Crystal	Symmetry	System	Theory	Remark	Result
quartz (silica)	P3221, #154	potassium-germanium pair (K_i–Ge_Si), defect charge of +1	r2SCAN	such values missed their lab check	initial-state Si 2p BE shift vs. pristine bulk (one atom, 4.4 Å from defect center) 0.65 eV
beta-silicon nitride	-	hydrogen-phosphorus pair (H_i–P_Si), defect charge of -2	r2SCAN	such values missed their lab check; the frozen core may make Si's shifts 10 to 20% too large	Si 2p binding energy shift from the defect-free crystal in the initial-state approximation, for one atom 2.8 Å from the defect centre (lower value of 2 site types at this distance) -1.47 eV; initial-state Si 2p core-level binding energy shift relative to the pristine crystal for an atom 2.8 Å from the defect center (higher value of 2 inequivalent site types at that distance) -1.02 eV; initial-state Si 2p BE shift vs. pristine bulk (one atom, 2.9 Å from defect center) -1.21 eV; Si 2p binding energy shift from the defect-free crystal in the initial-state approximation, for one atom 3.0 Å from the defect centre (lower value of 2 site types at this distance) -1.76 eV; initial-state Si 2p core-level binding energy shift relative to the pristine crystal for an atom 3.0 Å from the defect center (higher value of 2 inequivalent site types at that distance) -0.97 eV; initial-state Si 2p BE shift vs. pristine bulk (one atom, 3.1 Å from defect center) -1.71 eV
diamond cubic silicon	Fd-3m, #227	hydrogen-nitrogen pair (H_i–N_Si), defect charge of 0	r2SCAN	such values missed their lab check; one k-point can split like atoms by about 0.3 eV; the frozen core may make Si's shifts 10 to 20% too large	Si 2p binding-energy shift from the defect-free crystal in the initial-state approximation (average of 3 atoms 2.1 Å from the defect center) 0.87 eV; initial-state Si 2p BE shift vs. pristine bulk (one atom, 2.5 Å from defect center) -0.49 eV; Si 2p binding-energy shift from the defect-free crystal in the initial-state approximation (average of 6 atoms 3.7 Å from the defect center) 0.16 eV; Si 2p binding-energy shift from the defect-free crystal in the initial-state approximation (average of 3 atoms 3.8 Å from the defect center) -0.16 eV; Si 2p binding-energy shift from the defect-free crystal in the initial-state approximation (average of 3 atoms 4.1 Å from the defect center) -0.12 eV
4H-silicon carbide	P63mc, #186	phosphorus-oxygen pair (PC–OC), 4H polytype, +1 charge state, C site with 4 Si neighbors at 1.89 Å	r2SCAN	such values missed their lab check; the frozen core may make Si's shifts 10 to 20% too large	initial-state Si 2p BE shift vs. pristine bulk (one atom, 4.2 Å from defect center) 0.30 eV